CaPdAlSi2 (I-4m2)
functional: r2SCAN
bulk modulus B$_0$: 102 GPa

ZnAlCr4S8 (F-43m)
functional: r2SCAN
bulk modulus B$_0$: 90 GPa

VCrFeAl (F$\bar{4}$3m)
functional: r2SCAN
bulk modulus B$_0$: 162 GPa

Cu$_2$HgI$_4$ (P$\bar{4}$2m)
functional: r²SCAN+rVV10
bulk modulus B$_0$: 26 GPa

RbErO$_2$ (R$\bar{3}$m)
functional: r2SCAN
bulk modulus B$_0$: 93 GPa

MgGaSnS$_4$ (Imma)
functional: r2SCAN
bulk modulus B$_0$: 73 GPa

SrAgAu2Zn (I-4m2)
functional: r2SCAN
bulk modulus B$_0$: 70 GPa

VMn$_5$Al$_4$ (P4/mmm)
functional: r2SCAN
bulk modulus B$_0$: 91 GPa

Sc$_2$FeZn$_6$ (C2/m)
functional: r2SCAN
bulk modulus B$_0$: 93 GPa

SrAgO$_2$ (P4/mmm)
functional: r2SCAN
bulk modulus B$_0$: 106 GPa

CsTlF$_3$ (Fm$\bar{3}$m)
functional: r2SCAN
bulk modulus B$_0$: 36 GPa

BaSn2Bi (Cmcm)
functional: r²SCAN+rVV10
bulk modulus B$_0$: 34 GPa